Computed values

According to PBEsol, Sr$_{5}$Sn$_{4}$O$_{13}$ (Ruddlesden-Popper) (Cmc2_1, fully optimized at zero pressure, axes referred to the Ruddlesden-Popper aristotype, a ≤ b) (remark: not checked against measurements) has a mean Sn polar displacement along the a axis of 0.004 Å, a mean Sn polar displacement along the b axis of 0.004 Å, a polar displacement parallel to c averaged over tin sites of 0.000 Å and an ionic polarisation (point-charge model, formal valences) of 2.3 μC/cm2.